DFT results

When a Ga atom (bonded to 4 O at 1.81 to 1.90 Å) (the highest in coupling of 3 such) in amorphous GaZnO_x (Ga/Zn = 1/1) (defect-free, quenched sample 3) is calculated with HSE06 on r2SCAN geometries (remark: such values missed their lab check; a learned potential made the glass), the quadrupole coupling C_Q of ⁷¹Ga is 23.9 MHz.

When a Ga atom (bonded to 5 O; 2.81 Å from the defect) at interstitial H (charge -1; as a hydroxyl; nearest metals Ga at 2.4 Å, Ga at 2.5 Å, Ga at 2.7 Å, Ga at 2.7 Å and Ga at 2.8 Å) in amorphous Ga2O3 is calculated with HSE06 on r2SCAN geometries (remark: such values missed their lab check; a learned potential made the glass; metals trap two of the electrons), the quadrupole coupling C_Q of ⁷¹Ga is 20.5 MHz.

When a Ga atom (bonded to 5 O at 1.84 to 2.09 Å) in amorphous GaZnO_x (Ga/Zn = 5/1) (defect-free, quenched sample 8) is calculated with r2SCAN (remark: such values missed their lab check; a learned potential made the glass), the quadrupole coupling C_Q of ⁷¹Ga is -15.2 MHz and the field-gradient asymmetry η is 0.64.

We ran r2SCAN on a Ga atom (bonded to 6 O; 3.69 Å from the defect) at an O vacancy holding two H (charge 0; as two H on metals; the missing O was bonded to 3 Ga; nearest metals Ga at 1.9 Å, Ga at 2.3 Å, Ga at 2.4 Å, Ga at 2.9 Å and Ga at 3.0 Å) in amorphous InGaO_x (In/Ga = 1/2) (remark: such values missed their lab check; a learned potential made the glass) and found that its quadrupole coupling C_Q of ⁷¹Ga is -6.3 MHz and its field-gradient asymmetry η is 0.31.

We ran r2SCAN on a Ga atom (bonded to 4 O; 2.62 Å from the defect) at interstitial H (charge -1; as a hydroxyl; nearest metals Zn at 2.6 Å, In at 2.6 Å, Ga at 2.6 Å, Zn at 2.6 Å and Ga at 2.7 Å) in amorphous 5:1:3 indium-gallium-zinc oxide (remark: such values missed their lab check; a learned potential made the glass; it may ionize in a larger cell; metals trap two of the electrons, and in HSE06 such forms are almost never as stable as charge +1; includes a lasting rearrangement of the glass) and found that its quadrupole coupling C_Q of ⁷¹Ga is 10.1 MHz and its field-gradient asymmetry η is 0.06.

We ran r2SCAN on a Ga atom (bonded to 4 O; 3.85 Å from the defect) at an O vacancy (charge +2; the missing O was bonded to 2 In, 1 Ga and 1 Zn; nearest metals Zn at 2.0 Å, Ga at 2.5 Å, In at 2.6 Å, In at 2.7 Å and Ga at 2.8 Å) in amorphous In-Ga-Zn oxide (In:Ga:Zn = 2:1:2) (remark: such values missed their lab check; a learned potential made the glass) and found that its quadrupole coupling C_Q of ⁷¹Ga is 19.0 MHz and its field-gradient asymmetry η is 0.54.

We ran r2SCAN on a Ga atom (neighbours O at 1.90, 1.95, 1.95 and 2.01 Å; H at 1.59 Å; nearest metal Ga at 2.92 Å; 1.59 Å from the defect) at interstitial H (charge -1; as H on metal; nearest metals Ga at 1.6 Å, Zn at 2.5 Å, Zn at 3.0 Å, Zn at 3.1 Å and Zn at 3.2 Å) in amorphous Ga-Zn oxide (Ga:Zn = 2:1) (remark: such values missed their lab check; a learned potential made the glass; usually not the lowest form at this charge) and found that its quadrupole coupling C_Q of ⁷¹Ga is 16.6 MHz and its field-gradient asymmetry η is 0.51.

We ran LAK on r2SCAN geometries on a Ga atom (with a share of the trapped electrons; neighbours O at 1.79, 1.91 and 2.03 Å; nearest metal Ga at 2.43 Å; 1.8 Å from the defect) at an O vacancy (charge 0; the missing O was bonded to 1 In and 2 Ga; nearest metals Ga at 1.3 Å, Ga at 1.8 Å, In at 2.4 Å, Ga at 3.3 Å and Ga at 3.6 Å) in amorphous InGaO_x (In/Ga = 1/5) (remark: such values missed their lab check; a learned potential made the glass) and found that its quadrupole coupling C_Q of ⁷¹Ga is -36.1 MHz and its field-gradient asymmetry η is 0.57.